Within rSCAN, the Hg_Zn^× defect in ordered Hg0.5Zn0.5Se (space group R3m, #160) (28 atoms/cell) is found to have a calculated E_LUMO − E_HOMO of 0.127 eV. Cl substituting for S in a sheet of WS2 (1 in 24) was studied in PBE, where its a-axis length equals 3.194 Å, its thickness d from the bottommost to the topmost atom equals 3.233 Å, its average distance from the impurity site to the 3 nearest atoms equals 2.521 Å and its relative change in area per atom equals 0.496 %. The P_O defect in cuprous oxide (space group P42/nnm, #134) (doped at 1 in 8, biaxially strained by +0.8% in the (001) plane) was studied in SevenNet-0 (machine-learned potential), where its energy of substitution equals 1.83 eV. The (100) surface of BaCdSbF (space group P4/nmm, #129) (t_film = 7.0 Å) was studied in PBE, where its nearest-neighbor distance averaged over all atoms equals 2.715 Å, its slab thickness between the outermost nuclei equals 5.225 Å and its separation of the closest pair of atoms equals 2.544 Å.